kanonaite (MnAlSiO5); r2SCAN+U; hull distance: 0.0 meV/atom; crystal density: 3.43 g/cm^3
elpasolite Cs2KCrF6; r2SCAN+U; heat of formation: -3.15 eV atom⁻¹